Ba4 Bi2 Ca1 N2 Sr1 [Cmmm]
functional: WC
remark: doubtful: it includes the strain energy of another functional's geometry
formation enthalpy: -0.88 eV per atom

Al1 Bi2 O6 Ru1 [R-3]
functional: DFT (PBEsol)
formation enthalpy: -1.54 eV per atom